ABC-type thermal ALD of Co on Co(0001) (A = Co(CH2CHCH2)(CO)3, B = O2, C = NH3), doses: 10 Pa for 2 s then 100 Pa for 10 s then 100 Pa for 10 s, with 5 s purges
functional: a mean-field microkinetic model on optB88-vdW//rev-vdW-DF2 (worse than guessing on published processes)
remark: this model missed its lab check; the model has no sink for the precursor's carbon, so any that stays limits growth; saturation is unsure, as dense layers rebuild the surface; self-limited growth, with solid Co3O4 favoured
net Co growth per cycle at 100 °C: 4.0 atoms/nm²

thermal ALD of CoSi2 on Co/Si-terminated CoSi2(110) from Co(iPr-dad)2, then SiH2I2, doses: 10 Pa for 2 s then 100 Pa for 10 s, with 5 s purges, iPr-dad: 1,4-diisopropyl-1,4-diazabutadiene
functional: a mean-field microkinetic model on RPBE//rev-vdW-DF2 (worse than guessing on published processes)
remark: this model missed its lab check; the model has no sink for the precursor's carbon, so any that stays limits growth; some by-products' volatility is assumed; no growth of CoSi2; that may be false, as this functional puts deposition too far uphill; not yet steady
net Co growth per cycle at 400 °C: 0.0053 atoms/nm²
net Si growth per cycle at 400 °C: 0.011 atoms/nm²

thermal ALD of CoSi on Co/Si-terminated CoSi(100) using Co2(CO)8, SiCl4 and H2 in sequence, doses: 10 Pa for 2 s then 100 Pa for 10 s then 100 Pa for 10 s, with 5 s purges
functional: a mean-field microkinetic model on RPBE//rev-vdW-DF2 (worse than guessing on published processes)
remark: this model missed its lab check; growth from the precursor alone may be false; the model has no sink for the precursor's carbon, so any that stays limits growth; unlimited, CVD-like growth from an endless supply of gas, off the film's composition
net Co growth per cycle at 200 °C: 30000 atoms/nm²
net Si growth per cycle at 200 °C: 0.00 atoms/nm²